Calculated properties

With r2SCAN+rVV10, we obtain for CrLaCl2F4 (space group I4/mmm, #139) (remark: doubtful: the cell and its end members may not have kept one structure) an enthalpy of mixing ΔH_mix from the Fm-3m end members LaCrF6 and LaCrCl6 of -17.72 meV per atom.